First-principles data

* W in Im-3m, No. 229, N on an interstitial site at the 90° (edge) 1/2⟨111⟩ dislocation, Burgers vector 1/2⟨111⟩, line along ⟨112⟩, glide plane (110), one defect per 7.7 Å of line: RPBE on PBEsol geometries (remark: the same calculation in r2SCAN missed its lab check) defect–dislocation interaction energy, with attraction counted as positive 2.10 eV
* F-terminated α-Al2O3(0001) (15.3 F/nm²), ligand transfer F* + HI → I* + HF, which hands I to a top Al atom (originally bonded to 3 O and 3 F), 1.37 nm² cell: transition-state theory on ωB97M-V//r2SCAN+rVV10 (remark: r2SCAN+rVV10 missed its lab check on barriers; a lower path may exist) log10(rate/s⁻¹) per free site, from the gas at 1 Torr and 150 °C -40.4, log10(rate/s⁻¹) per free site, from the gas at 1 Torr and 250 °C -32.1, log10(rate/s⁻¹) per free site, from the gas at 1 Torr and 350 °C -26.4, log10 k_ads→TS (s⁻¹) at 150 °C, adsorbed state as reactant -32.7, log10 k_ads→TS (s⁻¹) at 250 °C, adsorbed state as reactant -24.1
* Ga2O3 with an amorphous structure, O atom (neighbours Ga at 1.80 Å (which has 4 O), Ga at 1.85 Å (4 O); 2.67 Å from the defect) at an O vacancy (charge +1; the missing O was bonded to 3 Ga; nearest metals Ga at 1.5 Å, Ga at 1.8 Å, Ga at 2.3 Å, Ga at 3.2 Å and Ga at 3.3 Å): LAK on r2SCAN geometries (remark: a learned potential made the glass; this form is never the stable one in HSE06) site-projected s spin magnetisation (PAW sphere) 0.005 electrons, α minus β p-electron population in the atom's PAW sphere 0.113 electrons
* Si4O5N2 on (001)-oriented Si, Si dangling bond (backed by three Si, a centre of the Pb family) near the interface, 0.9 Å into the Si from interface 1, total charge 0, reaction: Si-H + HF → Si-F + H2: r2SCAN (remark: one path at one site in one model; the reactants have a lower arrangement; not checked against measurements) reactant-state energy measured from the neutral passivated site and a gas-phase HF molecule at infinite separation 0.51 eV
* H-adsorbed monolayer MoS2 at a coverage of 5.7 H nm⁻², 1.40 nm² cell: r2SCAN+rVV10 (remark: from a provisional projection; this coverage is unstable against its neighbours, or a lower structure was missed) initial-state average ICOHP of the back bonds to Mo left unbroken, for surface S that gains 1 added H neighbours -3.46 eV, mean ICOHP of remaining sulfur–molybdenum back bonds after the modification at surface S attached to 1 added H -2.25 eV
* CoSi2 in Fm-3m, No. 225, titanium-for-silicon substitution (Ti_Si): LAK + defect scattering theory (remark: not checked against measurements) residual resistivity per atomic percent in the dilute limit 8.82 μΩ cm per at.%
* AlRe2 in I4/mmm, No. 139, stoichiometric crystal: PBEsol + transition-state theory with r2SCAN vibrations (remark: the same calculation in r2SCAN missed its lab check on diffusion in compounds; a lower path may exist) activation energy for net-transport (non-tracer) diffusion of whole formula units along the c axis at 300 °C 7.48 eV, lg(D∥c/(cm²/s)) for net, non-tracer transport of complete formula units, T = 100 °C -98.2, lg(D∥c/(cm²/s)) for net, non-tracer transport of complete formula units, T = 300 °C -63.0, lg(D∥c/(cm²/s)) for net, non-tracer transport of complete formula units, T = 400 °C -53.2
* amorphous InGaO_x (In/Ga = 1/1), H atom (of a hydroxyl; nearest O at 0.987 and 1.76 Å; its O has Ga at 1.87 Å (which has 4 O), Ga at 2.22 Å (4 O), In at 2.36 Å (6 O)) at interstitial H (charge -1; as a hydroxyl; nearest metals Ga at 2.4 Å, Ga at 2.5 Å, In at 2.7 Å, In at 2.7 Å and Ga at 2.7 Å): LAK on r2SCAN geometries (remark: such values missed their lab check, which had only other elements; a learned potential made the glass; metals trap two of the electrons, and in HSE06 such forms are almost never as stable as charge +1; includes a lasting rearrangement of the glass) C_Q(²H) 0.227 MHz, electric-field-gradient (EFG) asymmetry η 0.02
* freestanding (001)-oriented monoclinic HfO2 (P21/c) thin film with a thickness of 6 cation layers, with 1 HF taken up on each face per 26 Å² cell: r2SCAN+rVV10 (remark: not checked against measurements; sensitive to the arrangement of H; the k-mesh can miss a band edge) mean IE of the two faces 7.93 eV, Eea averaged over the two sides 3.22 eV, calculated Eg (counting any surface states) 4.7 eV
* aqueous [Sr(C2H6O7P2)(H2O)5], square antiprismatic, singlet, ligand bound by 1 alcohol OH and 2 phosphoryl O, protonated at coordinated alcohol O and phosphoryl O ×2; ligand, in any protonation state: 1-hydroxyethane-1,1-diphosphonate: ωB97M-V/SMD//B3LYP-D4 with no outer waters Wiberg bond order from Sr to the ligand's phosphoryl O 0.06, Wiberg bond order from Sr to the ligand's alcohol OH 0.04, WBI for the Sr–O_water bond 0.05
* Ta in Im-3m, No. 229, in compression along [111], other stresses relaxed: r2SCAN tensile modulus at low strain 196 GPa
* InGaZnO4 (amorphous, quench rate = 3 K/ps), Ga atom (bonded to 4 O; 2.95 Å from the defect) at an O vacancy holding two H (charge +2; as one H on metal and a hydroxyl; the missing O was bonded to 2 In and 1 Zn; nearest metals In at 2.1 Å, Zn at 2.1 Å, In at 2.2 Å, Ga at 2.9 Å and Zn at 3.4 Å): r2SCAN (remark: such values missed their lab check; a learned potential made the glass) ⁷¹Ga quadrupole coupling C_Q (eQV_zz/h) 16.6 MHz, electric-field-gradient (EFG) asymmetry η 0.54